formula, space group, system, functional, average distance between the defect Si atom and 3 neighboring O atoms [Å]
monoclinic HfO2, P21/c, "Si on Hf's site next to interstitial Cu, charge -1, C1 symmetry", PBEsol at r²SCAN's lattice, 1.713